Calculated properties

The etch step *GaF + HF(g) → *GaF-F + H (on 1 O), where F is shared with In (HF splitting its H-F bond; once the site has reacted with 1 HF) on bare amorphous InGaZnO4 (at a site with one Ga that starts bonded to O at 1.87, O at 1.89, O at 1.90, O at 1.94 and F at 2.20 Å, 1.16 nm² cell) was studied in r2SCAN+rVV10 (remark: one patch of a glass that a learned potential made; the reference surface relaxed to a lower form; the saddle covers only a later part of the step; charges from the smooth valence density), where its Bader charge of the reacting O atom at the transition state equals -1.32 e, its Bader charge of the reacting Ga atom at the transition state equals 1.95 e, its Bader charge of the reacting F atom at the transition state equals -0.78 e and its Bader charge of the reacting H atom at the transition state equals 0.69 e.
The reaction O-H* + GeH4 → O-GeH3* + H2 (first ligand exchange) on (101)-oriented alpha-cristobalite SiO2 with a silanol number of 4.9 OH/nm2 (all single silanols) (computational cell spanning 1.63 nm^2) was studied in r2SCAN+rVV10 (remark: charges from the smooth valence density), where its Bader charge of the reacting O atom at the transition state equals -1.46 e and its Bader charge of the reacting Ge atom at the transition state equals 1.49 e.
The etch step *Ta + *OH + HCl(g) → *Ta-Cl + H2O(g) (HCl turning OH into H2O) on amorphous Ta2O5 (4.7 OH/nm²) (in-plane supercell area: 1.27 nm2) was studied in r2SCAN+rVV10 (remark: one patch of a glass that a learned potential made; the saddle covers only a later part of the step; the surface is metastable, as it has a lower form), where its Bader charge of the reacting O atom at the transition state equals -1.22 e, its Bader charge of the reacting Cl atom at the transition state equals -0.72 e and its Bader charge of the reacting H atom at the transition state equals 0.62 e.